Computed values

| crystal | space group | method | average distance from the Ge site to its 6 nearest neighbors [Å] |
|---|---|---|---|
| Al2Ga2GeO8 | C2/m, No. 12 | DFT-r2SCAN | 1.905 |